DFT results

hybrid DFT (HSE06) predicts that the (110) surface of VMo (Fd-3m) (12.9 Å film) has an E<sub>vac</sub> − E<sub>F</sub> of 4.7 eV.

hybrid DFT (HSE06) predicts that a (110)-oriented Mo<sub>5</sub>NbTa<sub>4</sub> surface (P4/mmm) (9.0 Å thick film) has an E<sub>vac</sub> − E<sub>F</sub> of 4.7 eV.

DFT (r2SCAN) gives a (110)-oriented Al<sub>4</sub>CuIr<sub>3</sub> surface (P4/mmm) (4.2 Å thick film) an E<sub>vac</sub> − E<sub>F</sub> of 5.0 eV.

DFT (r2SCAN) predicts that a (11-20) film of Zr<sub>4</sub>CSb<sub>2</sub>As (ca. 7 Å thick) has an E<sub>vac</sub> − E<sub>F</sub> of 4.0 eV.

DFT (r2SCAN) predicts that a (100) film of SnNiSc (ca. 10 Å thick, outermost tin exchanged for silicon) has an E<sub>vac</sub> − E<sub>F</sub> of 4.4 eV.

DFT (r2SCAN) predicts that a (111)-oriented Ni<sub>2</sub>Si surface (Fm-3m) (15.2 Å thick film) has an E<sub>vac</sub> − E<sub>F</sub> of 4.5 eV. Experiment gives Ni2Si (Pnma) a work function of 4.9 eV.

HISS gives a (110)-oriented Cr<sub>5</sub>V<sub>4</sub> surface (I4/mmm) (18.3 Å thick film) an E<sub>vac</sub> − E<sub>F</sub> of 5.0 eV.

DFT (r2SCAN) gives a (11-20)-oriented FeTaB<sub>4</sub> surface (P6/mmm) (7.7 Å thick film) (remark: doubtful: the cells may be in different spin or electronic states, so their differences needn't come from the stated change) an E<sub>vac</sub> − E<sub>F</sub> of 4.6 eV.

hybrid DFT (HSE06) predicts that a (110) film of InZnSr<sub>4</sub> (ca. 8 Å thick, outermost indium exchanged for cadmium) has an E<sub>vac</sub> − E<sub>F</sub> of 2.7 eV.

DFT (PBEsol) predicts that the (11-20) surface of Ba2CuZn (R3m) (4.5 Å film) has an E<sub>vac</sub> − E<sub>F</sub> of 2.6 eV.

WC predicts that a (100)-oriented Cu<sub>3</sub>Ca<sub>2</sub>O<sub>5</sub> surface (Cmmm) (5.8 Å thick film) (remark: doubtful) has an E<sub>vac</sub> − E<sub>F</sub> of 4.3 eV.

DFT (PBEsol) gives a (101) film of Ti<sub>4</sub>SiBi<sub>2</sub> (slab thickness of about 9 Å, indexed in the ordered cell, Ti atoms nearest the surface replaced with Sc) an E<sub>vac</sub> − E<sub>F</sub> of 3.4 eV.

DFT-LDA predicts that a (010) film of AlIn<sub>2</sub>NiIr<sub>2</sub>Ti<sub>3</sub> (thickness ≈ 13 Å, indices referred to the ordered cell) has an E<sub>vac</sub> − E<sub>F</sub> of 4.3 eV.

DFT (PBEsol) predicts that a (11-20)-oriented BaSbAs surface (P3m1) (7.2 Å thick film) has an E<sub>vac</sub> − E<sub>F</sub> of 3.2 eV.

hybrid DFT (HSE06) predicts that the (001) surface of YCoAl2 (Cmcm) (14.0 Å film) has an E<sub>vac</sub> − E<sub>F</sub> of 4.0 eV.

r2SCAN+SOC predicts that the (110) surface of TaIrZn2 (F-43m) (10.9 Å film) has an E<sub>vac</sub> − E<sub>F</sub> of 4.7 eV.

DFT-LDA gives a (001) film of Cr<sub>2</sub>W (ca. 13 Å thick, outermost chromium exchanged for manganese) an E<sub>vac</sub> − E<sub>F</sub> of 4.4 eV.

DFT (r2SCAN) predicts that a (10-10)-oriented In<sub>3</sub>RuY<sub>2</sub> surface (P6<sub>3</sub>/mmc) (15.0 Å thick film) has an E<sub>vac</sub> − E<sub>F</sub> of 3.4 eV.

DFT (r2SCAN) gives a (100)-oriented InPt<sub>2</sub>Ti<sub>2</sub> surface (P4/mbm) (3.7 Å thick film) an E<sub>vac</sub> − E<sub>F</sub> of 4.2 eV.

BEEF-vdW gives a (010)-oriented La<sub>6</sub>NO<sub>5</sub> surface (C2/m) (10.9 Å thick film) an E<sub>vac</sub> − E<sub>F</sub> of 2.9 eV.

DFT (r2SCAN) predicts that a (110)-oriented Al<sub>3</sub>NiPtRu surface (P4mm) (8.6 Å thick film) has an E<sub>vac</sub> − E<sub>F</sub> of 4.9 eV.

HISS gives a (001)-oriented RuMo<sub>5</sub>Nb<sub>6</sub> surface (Immm) (20.3 Å thick film) an E<sub>vac</sub> − E<sub>F</sub> of 4.7 eV.

DFT (r2SCAN) gives the (100) surface of Ir3Co (I4/mmm) (5.6 Å film) an E<sub>vac</sub> − E<sub>F</sub> of 5.3 eV.

optB88-vdW predicts that a (110) film of YScAgCu (about 10 Å thick, with La for the outermost Y) has an E<sub>vac</sub> − E<sub>F</sub> of 3.1 eV.